Within transition-state theory on optB88-vdW//r²SCAN+rVV10, the reaction O-H* + Hf(OiPr)4 → O-Hf(OiPr)3* + iPrOH (Hf(OiPr)4 = tetraisopropoxohafnium) at a full inhibitor layer of acetic acid (bound by AcOH + OH* → C2H3O2* + H2O; 3.4 per nm²), less one molecule per cell, on amorphous SiO2 with 4.1 OH per nm² (1.45 nm² cell, gas at 10 Pa) (remark: not checked against measurements; an unconfirmed saddle; one patch of a glass that a learned potential made; the separated products may be too high; the slab has a lower form; with estimated vibrations) is found to have a lg(r_net / s⁻¹) per site, competing pathways excluded, T = 150 °C of 4.1, a lg(r_net / s⁻¹) per site, competing pathways excluded, T = 250 °C of 4.1 and a lg(r_net / s⁻¹) per site, competing pathways excluded, T = 350 °C of 4.0.
Within r²SCAN-D4//ωB97X-D3(BJ), the reaction SnCl3I(g) + e⁻ → SnCl3⁻(g) + I(g) (remark: not checked against measurements) is found to have a thermodynamic energy threshold E_thr at 0 K of -1.64 eV.
The initial uptake of (2,4-dimethylpentadienyl)(ethylcyclopentadienyl)ruthenium after the inhibitor pyridine (100 Pa; a full layer wherever it stays) on uncovered TiN(100) compared with amorphous SiO2 having an OH density of 4.1 nm⁻² (p_precursor = 10 Pa) was studied in transition-state theory on r²SCAN+rVV10 (no better than guessing on published processes) (remark: this method missed its lab check on sticking probabilities; first steps on ideal surfaces, not a film's selectivity; one patch of a glass that a learned potential made; the limits are for a further step that takes 1 s or no time; the slab has a lower form; this approach missed its lab check on selectivity; uptake on SiO2 is rough; uptake on TiN(100) may be too low), where its lower limit of the base-10 logarithm of the rate of uptake on TiN(100) relative to that on SiO2 at 150 °C equals -87.0 and its upper limit of the common logarithm of the ratio of the uptake rate on the (100) surface of TiN to that on SiO2 at 150 °C equals -79.2.
An O interstitial defect in Si3Ti5 in P6_3/mcm (p(O2) = 1 bar, compound formation neglected) was studied in RPBE on rescaled r²SCAN geometries (remark: not checked against measurements; beyond the dilute limit, so only a formal value), where its log10 of the oxygen solubility (atoms per host atom) at 100 °C equals 59.8, its log10 of the oxygen solubility (atoms per host atom) at 400 °C equals 30.7 and its log10 of the oxygen solubility (atoms per host atom) at 800 °C equals 17.4.
Within r²SCAN+rVV10, planar-constrained hexagonal h-Al0.75Sc0.25N with 12.5% of the cations replaced by La (fully relaxed Al30Sc12La6N48 supercell, one special quasi-random structure) is found to have a V per cation of 23.87 Å^3 and a c/a lattice parameter ratio of 1.225.
An O atom (bonded to 2 H, and to Cu of the surface) of intact adsorbed H2O on bare Cu(111) surface (at a coverage of 1.14/nm²) was studied in r²SCAN+rVV10, where its bonded O–H distance equals 0.97 Å, its adsorbate–substrate bond distance d(O–Cu) equals 2.21 Å and its z coordinate relative to the highest non-hydrogen atom of the slab without adsorbate equals 2.3 Å.
polar orthorhombic (Pca21) HfO2 with Y on 6.25% of the cation sites and Ta on 6.25% of the cation sites (stress-free, one quasi-random Hf28Y2Ta2O64 cell, single domain, axis 1 the long one and 3 along the polarization as counted from fluorite) was studied in PBEsol (remark: not checked against measurements), where its piezoelectric coefficient e33 equals -1.36 C/m2, its piezoelectric coefficient e31 equals -1.59 C/m2, its piezoelectric coefficient e32 equals -1.40 C/m2, its piezoelectric coefficient e15 equals -0.22 C/m2 and its piezoelectric coefficient e24 equals 0.71 C/m2.
Within r²SCAN+rVV10, N2H4 adsorbed on Si(111), with one CH3 on each top Si atom (coverage 0.87 per nm², intact) is found to have an energy cost of deforming the surface to its adsorbed geometry of 0.01 eV, a deformation energy of the adsorbate of -0.01 eV, an interaction energy of the deformed adsorbate and surface of -0.22 eV, an E_c^nl contribution to E_ads of -0.11 eV, a ΔZPE of adsorption of 0.02 eV and a highest adsorbate harmonic frequency of 3544 cm^-1.
A surface Ru atom (bonded to 9 Ru, and to C of the adsorbate; level with the adsorbate-free surface's top heavy atom) beside the adsorbed product of the step ZnEt2 → ZnEt* + Et* on bare Ru(0001) surface (at a coverage of 0.99/nm²) was studied in RPBE ΔSCF on r²SCAN+rVV10 geometries (remark: its lab check passed, but had no case like this; the product may have lower forms), where its Ru 3d5/2 binding energy (referenced to the Fermi level, calibrated to one measured line) equals 279.78 eV and its Ru 3d5/2 binding energy shift relative to the substrate peak equals -0.21 eV.
The reaction HfCl3* + F* + HCl(g) → HfCl4* + HF(g) at a top Hf atom (originally bonded to 5 F and 1 O) on a-HfO2 surface, F surface density 6.7 nm⁻² (1.19 nm² supercell) was studied in r²SCAN+rVV10 (remark: not checked against measurements; a state may be metastable; one patch of a glass that a learned potential made; the surface is metastable, as it has a lower form), where its ΔE of ligand uptake equals 0.25 eV.
electron-impact ion-pair formation from gas-phase NF2Br giving NF2⁺ and Br⁻ was studied in ωB97M-V//ωB97X-D3(BJ) (remark: not checked against measurements), where its thermodynamic energy threshold E_thr at 0 K equals 9.23 eV.
Within PBEsol + Boltzmann transport with a constant mean free path, ScNi2Ga in Fm-3m (r2SCAN structure) (remark: the same calculation in r2SCAN missed its lab check) is found to have an apparent carrier conc. n_Hall at 295 K (from magnitude of avg. R_H) of 5.76 ×10²² cm⁻³ and a Hall mobility at 295 K normalized to a 1 nm mean free path of 1.25 cm²/Vs.
the gas-phase reaction Co(CO)2(NO)(NMe3) → Co(CO)(NO)(NMe3) + CO was studied in a collision-limit estimate on ωB97M-V//PBE0-D3(BJ) (remark: not checked against measurements; the functionals disagree widely; spin-contaminated), where its log10 of the upper limit to the high-pressure-limit rate constant (s⁻¹) at 200 °C equals 7.2, its log10 of the upper limit to the high-pressure-limit rate constant (s⁻¹) at 300 °C equals 9.2 and its log10 of the upper limit to the high-pressure-limit rate constant (s⁻¹) at 400 °C equals 10.6.
Within binary-encounter-Bethe (BEB) theory on Hartree-Fock orbitals with an ωB97M-V threshold, gaseous CrS (name: chromium monosulfide) (remark: not checked against measurements; its ionization threshold is unsure; Hartree-Fock's electronic state may differ from DFT's; spin-contaminated) is found to have a total electron impact ionisation cross-section at 8 eV of 0.0389 Å², a total electron impact ionisation cross-section at 10 eV of 0.422 Å², a total electron impact ionisation cross-section at 12 eV of 1.20 Å², a total electron impact ionisation cross-section at 15 eV of 2.57 Å², a total electron impact ionisation cross-section at 20 eV of 4.35 Å² and a total electron impact ionisation cross-section at 30 eV of 6.38 Å².
gaseous Re(O)Me (name: methyloxorhenium) was studied in ωB97M-V//ωB97X-D3(BJ) (remark: a ground state's spin is unsure), where its Re 5d contribution to the orbital occupied by the extra electron at the optimized anion geometry equals 59 %, its O 2p contribution to the orbital occupied by the extra electron at the optimized anion geometry equals 27 %, its fraction of the relaxed anion's excess-electron orbital outside the occupied free-atom shells equals 11 % and its rms radius of the anion orbital holding the extra electron after geometry relaxation equals 1.6 Å.
Within LC-ωPBE-D3(BJ)/SMD//B3LYP-D4, the aqueous cleavage of the Si-N bond of Si(NH2)2F-NHSiH3 (a cluster model of silicon nitride) by H2O2 (keeping its O-O bond) (1 M etchant, 3 more waters treated explicitly, associative channel) (remark: this method missed its lab check; in ωB97M-V/SMD it lies below a neighboring minimum, so is no barrier from that side) is found to have a free energy at 25 °C of the third activated complex (2 hydrogen transfers) with the separated reactants taken as zero of 37.1 kJ/mol, a Gibbs free energy of the fourth transition state (H transfer) relative to the separated reactants at 25 °C of -17.5 kJ/mol and a Gibbs energy of the sixth transition state relative to the separated reactants (H transfer, 25 °C) of -19.1 kJ/mol.
Within ωB97M(2)//PBE0-D3(BJ), the gas-phase reaction Ir(MeCp)(cod) → IrH(cod) + cyclo[C(CH2)CHCHCHCH] (cod: 1,5-cyclooctadiene) (remark: not checked against measurements) is found to have a molar enthalpy of reaction at 298 K of 393.4 kJ/mol.
Within HSE06 on r²SCAN+rVV10 geometries, Al dopant on the Hf site at the 180° (100) domain wall in orthorhombic Pca2_1 Hf0.5Zr0.5O2 (with the tetragonal pattern reversed and the polar layers in register, cations ordered in planes that alternate along c, charge -1, defect at (0, 0, 0) of the non-polar parent's cell, one defect per 51 Å² of wall) (remark: not checked against measurements; uncorrected for its images' field, which can attract the wall) is found to have an absolute energy difference between the two domains of 0.002 eV.
the first intermediate in the aqueous cleavage of the Si-C bond of SiF3-CH2SiH3 (a cluster model of SiC or SiCO) by F⁻ (3 further explicit waters, etchant at 1 mol/L, associative path; at this point: adduct) was studied in B3LYP-D4/C-PCM, where its d(Si–C) for the bond to the leaving group equals 1.858 Å.
non-polar orthorhombic (Pbcn) HfO2 with Al on 12.5% of the cation sites and Ta on 12.5% of the cation sites (stress-free, one quasi-random Hf24Al4Ta4O64 cell) was studied in r²SCAN+rVV10, where its CN_eff(Al) equals 5.6, its average length of bonds to Al equals 1.948 Å, its CN_eff(Hf) equals 5.8, its average length of bonds to Hf equals 2.072 Å, its CN_eff(Ta) equals 5.7 and its average length of bonds to Ta equals 1.983 Å.
an N dangling bond with three Al back bonds close to the interface of Al2O3 on (0001) Al0.25Ga0.75N (1.1 Å into the Al0.25Ga0.75N from interface 2, the N face, (000-1), of Al0.25Ga0.75N against Al2O3, total charge +1, reaction: among the atoms of N-H + H on an anion, a step that breaks N-H, Al-O and O-H and forms N-H and O-H) was studied in HISS + transition-state theory with a kT/h prefactor (remark: one path at one site in one model; a more direct path may be much lower; not checked against measurements), where its log10 of the zero-point-energy-corrected forward reaction frequency in Hz (s⁻¹) at 125 °C equals -11.8, its log10 of the zero-point-energy-corrected forward reaction frequency in Hz (s⁻¹) at 400 °C equals -1.4, its log10 of the ZPE-corrected reverse rate constant in s⁻¹ at 125 °C equals -0.5 and its log10 of the ZPE-corrected reverse rate constant in s⁻¹ at 400 °C equals 5.2.
Within RPBE ΔSCF on r²SCAN+rVV10 geometries, an O atom (in C2F3O; bonded to C, and to Si of the surface) of reacted CF3COOH (split into OH (on Co and Si) and C2F3O (on Co and Si)) on uncovered (111) face of CoSi2 with a terminal silicon–cobalt–silicon trilayer (at a coverage of 0.91/nm²) (remark: its lab check passed, but had no case like this; other products may be lower) is found to have an O 1s binding energy (referenced to the Fermi level, calibrated to one measured line) of 531.75 eV.
Within ωB97X-D3(BJ), gaseous SiHF2⁻ (singlet, anion of: difluorosilyl radical) is found to have a harmonic frequency ω_1 (of 6 modes, lowest first) of 298 cm^-1, a harmonic frequency ω_2 (of 6 modes, lowest first) of 682 cm^-1, a harmonic frequency ω_3 (of 6 modes, lowest first) of 688 cm^-1, a harmonic frequency ω_4 (of 6 modes, lowest first) of 785 cm^-1, a harmonic frequency ω_5 (of 6 modes, lowest first) of 853 cm^-1 and a harmonic frequency ω_6 (of 6 modes, lowest first) of 1781 cm^-1.
Within ωB97M-V//r²SCAN+rVV10, the etch step *Ga + *AsH2 + HCl(g) → *Ga-Cl + AsH3(g) (HCl turning AsH2 into AsH3; once the site has reacted with 1 HCl) on GaAs(110), with one OH on each top Ga and one H on each top As (1.35 nm² cell) (remark: not checked against measurements; a barrierless path may exist; a higher saddle may lie on the way; a lower path may exist; a surface atom is also pulled from its site; the saddle covers only a later part of the step; the surface is metastable, as it has a lower form) is found to have a ΔE_TS (relative to the separated reactants) of 0.29 eV.